spin-polarised G₀W₀@HSE06 gives NiCrO3 in R-3 (start: HSE06) an onset of empty d states above EC in HSE06-based G0W0 of 0.00 eV.